InGaZnO4 in non-crystalline form, reaction Ga-O + HCl → Ga-Cl + H-O of one molecule with one Ga-O bond, at a typical 1.92 Å Ga–O bond (attacked Ga with CN = 5 to O, leaving O bound to 1 Ga + 2 Zn + 1 In, angles 102°, 105° and 109° to the bond) by PBE0-D3(BJ) on r²SCAN+rVV10 geometries (remark: a learned potential made the glass) → calculated HOMO–LUMO gap at Γ of the initial molecule-free cell 3.24 eV